Calculated properties

K(H2)(SH) in Pmc2_1 was studied in r2SCAN+rVV10, where its electron mass (along a) equals 0.82 m_e, its electron mass (along c) equals 1.6 m_e and its electron mass (along b) equals 6.1 m_e.